AlIn₅ in Fmmm, No. 69, germanium substitutional on aluminum, 1 out of 4; N12 (remark: doubtful: it includes the strain energy of another functional's geometry); ΔE_sub -0.01 eV
FeCuO3 in R-3, (0001) surface, 4.5 Å film; r2SCAN+rVV10 (remark: not the ground state); largest local magnetic moment (spin contribution) 2.023 μ_B